DFT results

| Compound | Symmetry | Method | Remark | Energy of formation [eV/atom] |
|---|---|---|---|---|
| Ni$_{7}$CoNb$_{4}$ | #164 | DFT (PBEsol) | - | -0.2 |
| TcRb$_{2}$Cl$_{2}$I$_{4}$ | #12 | DFT-LDA | doubtful: it includes the strain energy of another functional's geometry | -1.3 |